First-principles data

compound  symmetry  method  remark  ΔE_mix vs. Pmma CuFeCoGe2 and Pmma CuFeCoSn2 [meV/atom]
Cu2Fe2Co2Sn3Ge  Pmm2  AM05  doubtful: it includes the strain energy of another functional's geometry  19.84